Computed values

* Y3Rh2PtZn3 [P-62m]: DFT-r2SCAN electrons per atom (filled shells, Zn 3d) 10, band centre from the Fermi level (filled shells, Zn 3d) -7.29 eV
* Ni2FeV3(PO4)6 [P1]: r2SCAN+U electrons per atom (filled shells, P 3p) 1.0, band centre from the valence band top (filled shells, P 3p) -6.96 eV, electrons per atom (filled shells, O 2p) 5.0, band centre from the valence band top (filled shells, O 2p) -4.75 eV
* Co4InS8 [F-43m]: DFT-r2SCAN electrons per atom (filled shells, Co 3d) 7.6, band centre from the Fermi level (filled shells, Co 3d) -1.59 eV, electrons per atom (filled shells, In 5s) 1.0, band centre from the Fermi level (filled shells, In 5s) -7.16 eV, electrons per atom (filled shells, In 5p) 1.6, electrons per atom (filled shells, S 3p) 4.5
* AgAl4 [I4/m]: DFT-r2SCAN electrons per atom (filled shells, Ag 4d) 9.7, band centre from the Fermi level (filled shells, Ag 4d) -6.06 eV, electrons per atom (filled shells, Al 3p) 2.2, band centre from the Fermi level (filled shells, Al 3p) -4.47 eV